Simulation summary

r2SCAN with semicore states predicts that a Ga atom (bonded to 4 O at 1.82 to 1.86 Å) (the highest in coupling of 3 such) in amorphous Ga-Zn oxide (Ga:Zn = 5:1) (defect-free, quenched sample 3) (remark: such values missed their lab check; a learned potential made the glass) has a nuclear quadrupole coupling constant C_Q of ⁷¹Ga of 16.4 MHz.

LAK on r2SCAN geometries predicts that a Ga atom (bonded to 4 O; to 5 O without the defect; 2.09 Å from the defect) at an O vacancy (charge +2; the missing O was bonded to 2 Ga and 2 Zn; nearest metals Ga at 2.1 Å, Zn at 2.2 Å, Zn at 2.3 Å, Ga at 2.4 Å and In at 3.4 Å) in amorphous InGaZnO₄ cooled from the melt at 3 K/ps (remark: such values missed their lab check; a learned potential made the glass) has a nuclear quadrupole coupling constant C_Q of ⁷¹Ga of 23.4 MHz.

r²SCAN predicts that a Ga atom (bonded to 4 O; 2.60 Å from the defect) at an O vacancy holding two H (charge 0; as two H on metals; the missing O was bonded to 2 Ga and 1 Zn; nearest metals Zn at 1.7 Å, Ga at 1.9 Å, Ga at 2.1 Å, Ga at 3.1 Å and Zn at 3.3 Å) in non-crystalline In–Ga–Zn oxide with [In]:[Ga]:[Zn] = 1:2:1 (remark: such values missed their lab check; a learned potential made the glass) has a nuclear quadrupole coupling constant C_Q of ⁷¹Ga of -18.7 MHz and a ηQ of 0.73.

r²SCAN predicts that a Ga atom (neighbours O at 1.86, 1.86 and 1.88 Å; H at 1.56 Å; nearest metal Ga at 3.04 Å; 1.56 Å from the defect) at an O vacancy with one H 2.8 Å away (charge -1; as H on metal; the missing O was bonded to 2 In and 2 Ga; the metals nearest to the vacant site are In at 1.8 Å, Ga at 1.9 Å, In at 2.2 Å, Ga at 2.5 Å and Ga at 3.6 Å) in amorphous In-Ga oxide (In:Ga = 2:1) (remark: such values missed their lab check; a learned potential made the glass; metals trap two of the electrons, and in HSE06 such forms are almost never as stable as charge +1; includes a lasting rearrangement of the glass) has a nuclear quadrupole coupling constant C_Q of ⁷¹Ga of -10.7 MHz and a ηQ of 0.79.